{"compound": "LaPtCu", "space_group": "Pnma, No. 62", "method": "r²SCAN", "volume [Å³ per atom]": 20.7}
{"compound": "ZrSnCl₆", "space_group": "P-31c, No. 163", "system": "gap: HSE06, wavelength: 589, thickness: 500", "method": "r2SCAN with independent particles and HSE06's gap, at long wavelengths", "long-wave refractive index by independent particles": 1.95, "long-wave birefringence by independent particles": 0.155}